Simulation summary

BCl2 + GeH3 dissociation channel of the isolated B(GeH3)Cl2 molecule / ωB97M-V//ωB97X-D3(BJ) (remark: not checked against measurements) / bond dissociation energy at 0 K: 3.49 eV
gas-phase dissociation Hf(tBu)(OMe)3 → Hf(tBu)(OMe)2 + OCH3 / ωB97M-V//ωB97X-D3(BJ) (remark: not checked against measurements) / bond dissociation energy at 0 K: 5.39 eV